Calculated properties

At the transition-state theory on rev-vdW-DF2//r²SCAN+rVV10 level, tricarbonyl(trimethylenemethane)ruthenium adsorbed on a full inhibitor layer of methanesulfonic acid (bound by MeSO3H → CH3SO3* + ½ H2; 5.7 per nm²), less one molecule per cell, on bare Ru(0001) (1.57 nm² cell, gas at 10 Pa) (remark: not checked against measurements; with estimated vibrations) shows a log10 of the equilibrium fractional coverage by the intact molecule, ignoring reactions (250 °C) of -9.2.
At the a collision-limit estimate on PBE0-D3(BJ) level, the gas-phase reaction ZnHPh → ZnH + Ph (remark: not checked against measurements) shows a log10 of an upper bound on the high-pressure rate constant in s⁻¹ (200 °C) of -18.5, a log10 of an upper bound on the high-pressure rate constant in s⁻¹ (300 °C) of -12.2 and a log10 of an upper bound on the high-pressure rate constant in s⁻¹ (400 °C) of -7.8.
At the r²SCAN+rVV10 on rev-vdW-DF2 geometries level, an ordered monolayer of the amine C12H27N (R-NH2 → RNH2*, R = dodecyl) on α-Al₂O₃ (surface orientation (0001), no adsorbates) (2.56 molecules per nm², 1 per cell) (remark: not checked against measurements) shows a reaction energy per molecule (from the uncoated surface and the gas, negative if favourable) of -2.90 eV.
At the DFT-PBEsol level, Co_4 cluster on the clean distorted cubic TaN(100) surface (lowest form found, unreacted with the surface) (remark: the same calculation in r2SCAN+rVV10 missed its lab check; a soft, vacancy-free slab, unlike the real crystal; the flat form isn't level) shows a binding energy per atom against isolated adatoms (positive if bound) of 0.62 eV, an energy to detach one atom as an isolated adatom of 0.95 eV, an energy per atom relative to the bulk metal of 1.30 eV, a binding energy per atom against free atoms (positive if bound) of 4.52 eV and an energy to split into adsorbed clusters of 2 and 2 atoms of 0.85 eV.
According to HSE06 on r²SCAN geometries, an In atom (neighbours O at 2.09, 2.16, 2.16, 2.31 and 2.57 Å; nearest metal Ga at 3.18 Å; 2.05 Å from the defect) with the most spin in its sphere at an O vacancy holding one H (charge 0; as H on metal; the missing O was bonded to 1 In, 1 Ga and 2 Zn; nearest metals In at 2.0 Å, In at 2.0 Å, Zn at 2.1 Å, Ga at 2.6 Å and Zn at 3.3 Å) in a-InGaZnO (In:Ga:Zn = 1:1:2) (remark: not checked against measurements; a learned potential made the glass; it may ionize in a larger cell; this method's Ga and In couplings were 30 to 70% too small in two measured radicals; the isotropic part lacks core polarization; this form is never the stable one in HSE06) has an isotropic ¹¹⁵In hyperfine coupling of 2199 MHz, a principal ¹¹⁵In hyperfine value (smallest in size) of 2145 MHz, a principal ¹¹⁵In hyperfine value (middle in size) of 2149 MHz and a principal ¹¹⁵In hyperfine value (largest in size) of 2304 MHz.
According to B3LYP-D4/C-PCM with no outer waters, [GeF₅(OH)]²⁻(aq) (octahedral, singlet) has a shortest bond length from Ge to F of 1.842 Å, a longest bond length from Ge to F of 1.853 Å and a bond length from Ge to hydroxide of 1.856 Å.
According to PBE0-D3(BJ)//ωB97X-D3(BJ), gaseous MoO2Cl2(OMe2) (name: dichloro(dimethyl ether)dioxomolybdenum) (remark: not checked against measurements) has a vertical ionization energy of 10.57 eV, an adiabatic ionization energy (the cation is in loosely held pieces) of 9.47 eV, a vertical electron affinity of 1.33 eV, an adiabatic electron affinity (the anion is in loosely held pieces) of 2.44 eV and an anion vertical detachment energy (the anion is in loosely held pieces) of 3.29 eV.
At the DFT (r2SCAN) level, F_O in a stack of (010)-oriented m-HfO₂ between (001)-oriented TiN electrodes with an O excess of 7.5 nm⁻² (1.6 Å from the electrode's outer plane at interface 1, at a site bonded to 1 Hf + 1 Ti, 9.4×10¹³ per cm²) (remark: one site in one model; only its sign was checked against measurements) shows a shift of the electron barrier (positive if the effective work function rises) of -0.08 eV.
According to HSE06-D3(BJ)//r²SCAN+rVV10, an inhibitor layer of hexanethiol (bound by HexSH + OH* → C6H13S* + H2O) on a-HfO₂ (6.7 OH/nm²) (1.19 nm² cell) (remark: r2SCAN+rVV10 missed its lab check on layers' densities and losses; one patch of a glass that a learned potential made; the full layer is unfavourable at 200 °C and 100 Pa) has a saturation coverage (until sites run out or further molecules gain over 0.8 eV less than the first) of 4.2 molecules per nm².
At the HSE06 on r²SCAN+rVV10 geometries level, an isolated slab with 8 metal-atom layers built from bulk P21/c ZrO₂ in the (110) orientation (with 1 × (O added as a peroxide) on each face per 39 Å² cell) (remark: not checked against measurements; the k-mesh can miss a band edge) shows an ionisation energy (mean of both faces) of 7.07 eV, an electron affinity (mean of both faces) of 2.04 eV and a theoretical band gap (counting any surface states) of 5.03 eV.
According to B3LYP-D4/C-PCM, the second intermediate in the aqueous cleavage of the Si-Si bond of SiHF2-SiH3 (a cluster model of silicon) by HF2⁻ (3 further explicit waters, etchant at 1 mol/L, associative path; at this point: adduct) has a Si-Si distance (bond to the leaving group) of 2.400 Å.
According to r²SCAN+rVV10, the reaction O-H* + MoO2Cl2 → O-MoO2Cl* + HCl (first ligand exchange) on TiN(111), with a full layer of O in the places of the next N, and H on one O in three (0.93 nm² cell) (remark: this method missed its lab check on barriers; the path was followed in a higher electronic state) has an activation barrier (from the adsorbed state) of 0.90 eV, a transition-state energy (relative to the separated reactants) of -0.33 eV, a reverse barrier (from an intermediate) of 0.47 eV and an overall barrier (largest rise from any state to a later one, desorption included) of 0.97 eV.
According to DFT (r2SCAN), diffusion of the Co vacancy in bulk fluorite CoSi2 (remark: not checked against measurements) has a migration barrier of 2.63 eV.
At the r²SCAN+rVV10//rev-vdW-DF2 level, adsorbed N₂H₄ on Hf/N-terminated HfN(100) (remark: the same calculation in rev-vdW-DF2 missed its lab check; the program warned about an electronic state) shows an adsorption energy (negative if bound) of -1.60 eV and a formation energy (against NH3(g) and H2(g)) of 0.45 eV.
According to r²SCAN + SOC, titanium lead carbide (Ti₂PbC) (space group P6₃/mmc, #194) (remark: not checked against measurements) has an electron-phonon coupling constant λ of 0.356, a transport electron-phonon coupling constant λ_tr (along a) of 0.392, a transport electron-phonon coupling constant λ_tr (along c) of 0.423 and a logarithmic average phonon energy ω_log of 25.4 meV.
According to r²SCAN+rVV10, the reaction [C2H3O2]* + TiCl4 → Cl* + [C2H3O2]TiCl3 at a full inhibitor layer of acetic acid (bound by AcOH + NH2* → C2H3O2* + NH3; 4.3 per nm²), less one molecule per cell, on amorphous Si₃N₄ with surface densities of 4.3 NH₂ and 4.3 NH per nm² (1.16 nm² cell) (remark: one patch of a glass that a learned potential made; the slab has a lower form) has a Bader charge of the reacting Si atom at the transition state of 3.08 e, a Bader charge of the reacting O atom at the transition state of -1.30 e, a Bader charge of the reacting Ti atom at the transition state of 2.12 e and a Bader charge of the reacting Cl atom at the transition state of -0.69 e.
According to DD-r²SCAN + one-dimensional multiphonon theory with HSE06 coupling, Ge on Si's site in α-quartz SiO2 (space group P3221) (net spin 0 μB at charge 0 and 1 μB at charge -1) (remark: the same atoms are lower as another defect; one vibration describes it poorly; from an extrapolated curve; such values missed their lab check badly, and real capture can be far faster) has a direct multiphonon capture cross-section at 300 K (electron capture at charge 0) of 3.9e-17 cm².
At the LDA on r²SCAN+rVV10 geometries level, wurtzite CdSe, 180° domain wall, (11-20) wall plane (the armchair inversion boundary, at +3% biaxial strain across the polar axis) (remark: not checked against measurements) shows a wall energy of 97.5 mJ/m² and a barrier for the whole wall to move one step of 81.6 mJ/m².
At the r²SCAN+rVV10 level, Ca/Ge co-substituted wurtzite AlN with cation-site fractions of 25% Ca and 25% Ge (stress-free, one quasi-random Al24Ca12Ge12N48 cell) shows an effective coordination number of Al of 3.8, a mean bond length of Al of 1.903 Å, an effective coordination number of Ca of 4.1, a mean bond length of Ca of 2.285 Å, an effective coordination number of Ge of 3.7 and a mean bond length of Ge of 1.870 Å.
According to PBEsol on r²SCAN geometries, Ni on Al's site at the antiphase boundary on (110) in RuAl (space group Pm-3m) (with a shift of 1/2[1-11], after sliding sideways from the ideal structure) (remark: not checked against measurements) has a segregation energy (on the site nearest the fault plane, negative if bound) of -0.249 eV.
At the harmonic transition-state theory on rev-vdW-DF2 level, *CHNH → *CNH + *H on Mo₃Si(110) (Si-terminated) (remark: this method missed its lab check on barriers) shows a log10 of the forward rate constant in s⁻¹ (200 °C) of 3.1, a log10 of the forward rate constant in s⁻¹ (300 °C) of 4.9, a log10 of the forward rate constant in s⁻¹ (400 °C) of 6.2 and a log10 of the backward rate constant in s⁻¹ (300 °C, per site at unit coverages) of 8.3.
At the r²SCAN + transition-state theory level, hydrogen interstitial (H_i) in a-In-Ga-Zn-O with In:Ga:Zn = 1:3:6 (mean over samples) (remark: a learned potential made the glass; the activation energy is too high, to judge by measurements) shows an activation energy of the defect's diffusivity (charge +1, 100 to 400 °C) of 1.08 eV.
According to r²SCAN with semicore states, an O atom (bonded to 4 In at 2.13 to 2.37 Å) in a-InGaZnO (In:Ga:Zn = 4:1:1) (defect-free, quenched sample 2) (remark: such values missed their lab check; a learned potential made the glass) has a quadrupole coupling C_Q of ¹⁷O of -2.57 MHz.
According to DFT (r2SCAN), the bound N–vacancy pair, with the vacancy on the Al site, in Al-Sc compound Al₃Sc (space group Pm-3m, #221) (N next to 3 Al and 2 Sc) (remark: rough, from a coarse k-mesh) has a relaxation volume of 4.0 Å³.